DFT results

crystal, symmetry, case, functional, on-site force constant of Cr (softest direction) [eV/Å²], on-site force constant of Cr (intermediate direction) [eV/Å²], on-site force constant of Cr (stiffest direction) [eV/Å²]
wurtzite ZnO, P63mc, "Cr on Zn's site, charge +1, 3 unpaired electrons", DFT (r2SCAN), 18.0, 18.5, 21.7